formula, symmetry, system, method, remark, energy relative to the I4/m structure [meV/atom]
Br₃Li₆N, No. 87, initial symmetry: Cm (No. 8), PBE+D3(BJ), doubtful: it includes the strain energy of another functional's geometry, 0.020
cubic perovskite O₃PbTi, -, starting from the Pm-3m structure, DFT-r2SCAN, -, 24.57